DFT results

Q: What does GGA-PBEsol give for silicon substituting for aluminum in zinc-blende aluminum phosphide in F-43m, cubic (charge state +1)?
A: The distance from Si to P (the 4 nearest P) is 2.29 Å and the stretching force constant between Si and P (the 4 nearest P) is 7.0 eV/Å².

Task: estimate the GGA-PBEsol result for interstitial silicon in GaP (gallium phosphide) (charge state +2) (remark: from a small supercell, whose images affect the defect strongly).
Answer: distance from Si to P (the 4 nearest P) 2.37 Å, stretching force constant between Si and P (the 4 nearest P) 3.9 eV/Å², distance from Si to Ga (the 6 nearest Ga) 2.88 Å and stretching force constant between Si and Ga (the 6 nearest Ga) 2.5 eV/Å²